{"formula": "Cs2Sn2Br4ClI", "sg": "Amm2", "xc": "r²SCAN", "remark": "doubtful: the cell and its end members may not have kept one structure", "energy of mixing from Cs2Sn2Cl5I and Cs2Sn2Br5I in the Amm2 structure [meV/atom]": -0.865}